Computed values

According to r²SCAN + defect scattering theory, RhSi (Pnma, No. 62) (remark: not checked against measurements; this defect holds the excess only above a site fraction of about 3e-08 at 400 °C; only the initial slope, as a whole at.% may add far less) has a residual resistivity per at.% of excess Rh (dilute limit, with Rh on Si's site as the compensating defect) of 261 μΩ cm.